With DFT (LDA), we obtain for In2AlAs2Bi (#44) an E_form of -0.14 eV/atom. With r2SCAN+D3(BJ), we obtain for Cs2LiAlF6 (#164) an E_form of -3.49 eV/atom. With DFT-PBEsol, we obtain for AuPt2Zn (#123) an E_form of -0.25 eV/atom. With DFT (r2SCAN), we obtain for K3H3BrCl2I3 (#1) an E_form of -1.14 eV/atom. With DFT (LDA), we obtain for CoRh3Se8 (#166) (remark: doubtful: it includes the strain energy of another functional's geometry) an E_form of -0.25 eV/atom. With hybrid DFT (HSE06), we obtain for NiPdO2 (#98) (remark: doubtful: it includes the strain energy of another functional's geometry) an E_form of -0.92 eV/atom. Calculations on LiPdP (#216) with MACE-MPA-0 (machine-learned potential) yield an E_form of -0.50 eV/atom. With DFT (r2SCAN), we obtain for BaSr3Sb2O (#107) an E_form of -1.84 eV/atom.